Computed values

r²SCAN gives EuRh3Ge7 [R-3c] a 5d-projected local density of states at the Fermi level per eV per europium atom of 0.14, a 4f-projected local density of states at the Fermi level per eV per europium atom of 2.26, a 4d-projected local density of states at the Fermi level per eV per rhodium atom of 0.20, a 4s-projected local density of states at the Fermi level per eV per germanium atom of 0.030 and a 4p-projected local density of states at the Fermi level per eV per germanium atom of 0.16.